CdS (cadmium(II) sulfide) [R3m], (11-20) facet, 8.2 Å thick film by MS2 (remark: doubtful: it includes the strain energy of another functional's geometry) → E_surf 0.39 J/m²
CuRh (001) [I4_1/amd], 11.1 Å thick film by DFT (LDA) (remark: doubtful: it includes the strain energy of another functional's geometry) → E_surf 2.87 J/m²
LaCoPO (lanthanum cobalt phosphide oxide) [P4/nmm], (100) facet, 9.7 Å thick film by PET-OMat-S (machine-learned potential) → E_surf 0.92 J/m²
WPt5 [Cmmm], (100) surface, 3.9 Å film by DFT-HSE06 (remark: doubtful: it includes the strain energy of another functional's geometry) → E_surf 2.13 J/m²
TlNaO2 (001) [I4_1/amd], 9.4 Å thick film by DFT (LDA) (remark: doubtful: it includes the strain energy of another functional's geometry) → E_surf 1.12 J/m²
Pd2Ge3 (001) [Pnma], 6.3 Å thick film by PET-OMat-S (machine-learned potential) → E_surf 0.77 J/m²
In2Sr3P4 (001) [Pnnm], 8.6 Å thick film by DFT-r2SCAN → E_surf 0.87 J/m²
CuCo2Ru (100) [I-4m2], 5.3 Å thick film by DFT-HSE06 (remark: doubtful: it includes the strain energy of another functional's geometry) → E_surf 2.04 J/m²
Al6RhGe2 (10-10) [P-62m], 5.8 Å thick film by DFT (LDA) (remark: doubtful: it includes the strain energy of another functional's geometry) → E_surf 0.97 J/m²
Ta2W2C3Si [C2/m], (010) surface, 6.1 Å film by TM (remark: doubtful: it includes the strain energy of another functional's geometry) → E_surf 2.68 J/m²
GaRhLa (100) [P4/nmm], 10.7 Å thick film by HSE12s (remark: doubtful: it includes the strain energy of another functional's geometry) → E_surf 1.08 J/m²
ZnNi2V (110) [P4/mmm], 3.6 Å thick film by DFT-PBEsol → E_surf 2.41 J/m²